Simulation summary

Si₂AsPCl₂ in P3; HSE06; computed energy gap: 3.46 eV
Ta₂NbHg in P4/nmm; r²SCAN; magnetic moment per atom: 0.00 Bohr magnetons per atom